First-principles data

compound  case  theory  remark  total ionisation cross section σ_ion for 12 eV electrons [Å²]  total ionisation cross section σ_ion for 15 eV electrons [Å²]  total ionisation cross section σ_ion for 20 eV electrons [Å²]  total ionisation cross section σ_ion for 30 eV electrons [Å²]  total ionisation cross section σ_ion for 50 eV electrons [Å²]  total ionisation cross section σ_ion for 70 eV electrons [Å²]
gaseous MoO2I2  name: diiododioxomolybdenum  binary-encounter-Bethe (BEB) theory on G0W0 levels//ωB97X-D3(BJ)  not checked against measurements  0.972  3.65  7.90  13.2  16.8  17.3
gaseous FeCl2  name: iron dichloride  binary-encounter-Bethe (BEB) theory on G0W0 levels//ωB97X-D3(BJ)  not checked against measurements  0.0692  1.48  3.92  7.06  9.58  10.1
gaseous AlF2(NH2)  name: amidodifluoroaluminium  binary-encounter-Bethe (BEB) theory on G0W0 levels//ωB97X-D3(BJ)  not checked against measurements  0.106  0.403  1.70  3.99  6.24  7.02
gaseous InBr3(thf)  name: tribromo(tetrahydrofuran)indium  binary-encounter-Bethe (BEB) theory on G0W0 levels//ωB97X-D3(BJ)  not checked against measurements  1.57  5.54  12.0  20.7  27.5  28.7